Computed values

ordered Sn0.25Si0.75O2 [Immm] by rigid-ion Morse (force field) (remark: doubtful: the cell and its end members may not have kept one structure) -> ΔE_mix vs. P42/mnm SiO2 and P42/mnm SnO2 88.09 meV/atom